First-principles data

Q: What does HSE06 give for HfSc2N3 (P-3m1, no. 164) (remark: doubtful: it includes the strain energy of another functional's geometry)?
A: The E_f is -2.04 eV/atom.

Task: estimate the LDA result for Rb2TiBr6 (Fm-3m) (remark: doubtful: it includes the strain energy of another functional's geometry).
Answer: E_f -1.77 eV/atom
In the lab, it shows a formation enthalpy of -1517 kJ/mol, or -1.747 eV/atom.

Q: What does rMS-RPBEl give for Ta3Si2 (P4/mbm, no. 127)?
A: The E_f is -0.53 eV/atom.

Q: What does r2SCAN give for GaW2C (P63/mmc, no. 194)?
A: The E_f is 0.08 eV/atom.

Q: What does PBEsol give for Heusler GaFe2Mn (remark: not the ground state)?
A: The E_f is -0.13 eV/atom.

Q: What does LDA give for Ge2BiInTe5 (Cm) (remark: doubtful: it includes the strain energy of another functional's geometry)?
A: The E_f is -0.07 eV/atom.

Q: What does SevenNet-l3i5 (machine-learned potential) give for SrKAs (F-43m, no. 216)?
A: The E_f is -0.72 eV/atom.

Q: What does rVV10 give for B2Se2ClF (Amm2)?
A: The E_f is -0.86 eV/atom.

Q: What does r2SCAN give for Ni2HfGe (P63/mmc, no. 194)?
A: The E_f is -0.62 eV/atom.

Task: estimate the MS2 result for Rb2TeF4Br2 (I4/mmm, no. 139) (remark: doubtful: it includes the strain energy of another functional's geometry).
Answer: E_f -2.04 eV/atom

Q: What does PBEsol give for LuSbTe (I4/mmm, no. 139)?
A: The E_f is -0.97 eV/atom.

Q: What does PET-MAD-S 1.6+D3(BJ) (machine-learned potential) give for Sb4Se4Br3Cl (Cm, no. 8)?
A: The E_f is -0.57 eV/atom.

Task: estimate the HSE06 result for Al3MoTi2 (Cmmm, no. 65).
Answer: E_f -0.38 eV/atom

Task: estimate the r2SCAN+SOC result for TiTaC (Cm, no. 8).
Answer: E_f -0.68 eV/atom

Task: estimate the MACE-MPA-0 (machine-learned potential) result for CsSeO4 (P-1, no. 2).
Answer: E_f -1.13 eV/atom

Task: estimate the WC result for RbCsH2Br4 (I422, no. 97).
Answer: E_f -1.31 eV/atom